Simulation summary

the reaction CH3CH(CH2)OH* → CH3C(CH2)OH* + H* on Rh(111) / r2SCAN+rVV10//rev-vdW-DF2 (remark: the same calculation in rev-vdW-DF2 missed its lab check; the slab's lower magnetic state isn't used) / activation barrier from the adsorbed reactant 0.53 eV